We ran r2SCAN meta-GGA on interstitial Cu at the Ga core of the Lomer edge dislocation in GaP (F-43m) (Burgers vector 1/2⟨110⟩, line along ⟨110⟩, glide plane (001), core structure: 5/7 ring, one defect per 15.4 Å of line) (remark: the crystal between the cell's cores is strongly sheared) and found that its distance from Cu to its nearest atom (at the core, charge +1) is 2.27 Å, its Löwdin charge of Cu (at the core, charge +1) is 0.77 e, its distance of its best site from the core's centre (charge +1) is 0.9 Å and its excess Voronoi volume of its best site in the clean core (charge +1) is 9.1 %.
When interstitial Cu at the threading mixed (a+c) dislocation in ZnO (P63mc) (Burgers vector 1/3⟨11-23⟩, line along [0001], glide plane (1-100), lowest core structure found, one defect per 10.4 Å of line) is calculated with r2SCAN meta-GGA, the distance from Cu to its nearest atom (in the bulk, charge +1) is 1.80 Å and the Löwdin charge of Cu (in the bulk, charge +1) is 0.62 e.